r2SCAN predicts that InGaScAlO6 (Cm) (+1.2% biaxial strain in the (001) plane) has an electron effective mass m* of 0.36 mₑ.

PBE gives Sc2GaN3 (Immm, #71) an electron effective mass m* of 0.39 mₑ.